Q: What does r2SCAN+rVV10 give for the band of the bend of OH bonded to Si (the 2nd highest in wavenumber of 3 such; 2 modes per cell) at the reacting site before the step O-H* + O-MoOCl3* → (O)2MoOCl2* + HCl (earlier: MoOCl4 binds at O-H and loses Cl as HCl) on amorphous SiO2 with 4.1 OH per nm² (1.5 nm² cell) (remark: such values missed their lab check in r2SCAN+rVV10; one small patch, and a learned potential made the glass)?
A: The harmonic wavenumber (intensity-weighted mean) is 882 cm-1.

Q: What does r2SCAN+rVV10 give for the band of the antisymmetric Hf-O stretch of O bonded to three Hf (mixed with the skeletal bend at Hf bonded to three Cl and three O; the lower in wavenumber of 2 such; one mode per cell) at the reacting site before the step O-H* + O-HfCl3* → (O)2HfCl2* + HCl (earlier: HfCl4 binds at O-H and loses Cl as HCl; one surface proton had also moved) on hydroxylated monoclinic HfO2(001) (bridging OH density 7.6 nm⁻²) (A_cell = 1.1 nm²) (remark: such values missed their lab check in r2SCAN+rVV10; less sure, as it couples to atoms that were held)?
A: The harmonic wavenumber is 597 cm-1.

Q: What does r2SCAN+rVV10 give for the band of the O-H stretch of hydrogen-bonded OH bonded to two Zn (one mode per cell) at the reacting site after the step O-SiH2(NEt2)* + H2O → O-SiH2(OH)* + HNEt2 (earlier: SiH2(NEt2)2 binds at O-H and loses NEt2 as HNEt2) on OH-terminated amorphous InGaZnO4 (6.9 OH nm⁻²) (A_cell = 1.2 nm²) (remark: such values missed their lab check in r2SCAN+rVV10; one small patch, and a learned potential made the glass; the product may have lower forms)?
A: The harmonic wavenumber is 3652 cm-1 and the harmonic wavenumber with D in place of H is 2660 cm-1.

Task: estimate the DFT (r2SCAN) result for the nitrogen interstitial in zinc-blende AsGa (F-43m, cubic) (charge -1, Cs symmetry, local vibrational mode: the 3rd highest of 3, mostly of atoms other than the defect's N) (remark: may lie within the host's longitudinal optical band).
Answer: harmonic wavenumber 301 cm-1 and harmonic wavenumber (64-site cell, one k-point) 303 cm-1

Q: What does DFT (PBEsol) give for the band of the symmetric Pt-C stretch of CH3 bonded to Pt (one mode per cell) at the reacting site after the step Pt(MeCp)Me3 → Pt(MeCp)Me2* + Me* on clean Ir(111) (A_cell = 1.0 nm²) (remark: such values missed their lab check in r2SCAN+rVV10; other bonds also changed, which the equation doesn't show; the product may have lower forms)?
A: The harmonic wavenumber is 520 cm-1.

Task: estimate the DFT (PBEsol) result for the band of the antisymmetric deformation of CH3 bonded to N (mixed with the antisymmetric deformation of CH3 bonded to C; 2 modes per cell) at the reacting site after the step N-Hf(NH2)(NEtMe)2* + NH3 → N-Hf(NH2)2(NEtMe)* + HNEtMe (earlier: Hf(NEtMe)4 binds at N-H and loses NEtMe as HNEtMe, then NH3 replaces the grafted group's NEtMe with NH2, releasing HNEtMe) on β-Si3N4(0001) with NH2 and NH coverages of 6.0 and 6.0 nm⁻² (A_cell = 1.5 nm²) (remark: such values missed their lab check in r2SCAN+rVV10; the product may have lower forms).
Answer: harmonic wavenumber (intensity-weighted mean) 1417 cm-1

Task: estimate the r2SCAN+rVV10 result for the band of the skeletal bend at CH bonded to two C (the 3rd highest in wavenumber of 4 such; one mode per cell) at the reacting site after the step O-H* + SiPh(OMe)3 → O-SiPh(OMe)2* + MeOH on hydroxylated α-Al2O3(0001) slab bearing 15.3 bridging OH per square nanometer of surface (A_cell = 1.4 nm²) (remark: such values missed their lab check in r2SCAN+rVV10; the product may have lower forms).
Answer: harmonic wavenumber 632 cm-1 and harmonic wavenumber with D in place of H 604 cm-1

Q: What does DFT (r2SCAN) give for the fluorine interstitial neighboring a boron-on-gallium substitution in α-GaN (charge -1, C3v symmetry, local vibrational mode: the 3rd highest of 7, mostly of atoms other than the defect's F and B, 2-fold degenerate)?
A: The harmonic wavenumber is 794 cm-1 and the harmonic wavenumber (from the fewer displacements used to compare functionals) is 796 cm-1.

Task: estimate the rev-vdW-DF2 result for the band of the twist of SiH2 bonded to Ge and Si (mixed with the rock of SiH3 bonded to Si; one mode per cell) at the reacting site after the step Si2H6(g) → Si2H5* + H* (at two bonded surface atoms (bare Si and bare Ge)) on otherwise H-passivated (110) surface of Si (A_cell = 1.3 nm²) (remark: the product may have lower forms).
Answer: harmonic wavenumber 675 cm-1

Task: estimate the r2SCAN+rVV10 result for the band of the skeletal bend at CH bonded to two C, Pt and Ru (mixed with the bend of CH bonded to two C, Pt and Ru; the higher in wavenumber of 2 such; one mode per cell) at the reacting site after the step Pt(MeCp)Me3 → C9H15Pt* + H* (Pt(MeCp)Me3 dissociates at a C-H bond of the ring's methyl) on clean Ru(0001) (A_cell = 1.0 nm²) (remark: such values missed their lab check in r2SCAN+rVV10; the product may have lower forms).
Answer: harmonic wavenumber 886 cm-1

Task: estimate the DFT (PBEsol) result for the band of the N-H stretch of NH bonded to two Mo and N (one mode per cell) at the reacting site after the step N2H4 → NHNH2* + H* (N2H4 dissociates at a bond to H) on clean Mo(110) (A_cell = 1.1 nm²) (remark: such values missed their lab check in r2SCAN+rVV10; the product may have lower forms).
Answer: harmonic wavenumber 3322 cm-1